When Au$_\text{Cu}$ in orthorhombic AgCuNiSn (Ama2) (1 in 8) is calculated with vdW-DF-cx (remark: doubtful: it includes the strain energy of another functional's geometry), the substitutional energy is 0.10 eV. When Si$_\text{As}$ in trigonal Al$_4$AsP$_3$ (P3m1) (1 in 4) is calculated with rMS-RPBEl, the substitutional energy is 2.17 eV.